Q: What does optB88-vdW//r2SCAN+rVV10 give for the reaction MoCl5 → MoCl4* + Cl* at a full inhibitor layer of (dimethylamino)trimethylsilane (bound by SiMe3(NMe2) + H* → SiC3H9* + C2H7N; 2.5 per nm²) on a-HfO<sub>2</sub> with a surface OH coverage of 6.7 per nm² (slab cell with a surface area of 1.19 nm²) (remark: not checked against measurements; one patch of a glass that a learned potential made)?
A: The apparent barrier (transition state vs. separated reactants) is 0.33 eV, the E<sub>a</sub> from the adsorbed state is 1.25 eV, the change in transition-state energy on inhibition, inhibited minus uninhibited, most favourable site on each surface is 2.69 eV and the final-state energy with products adsorbed, relative to reactants at infinite separation is 0.06 eV.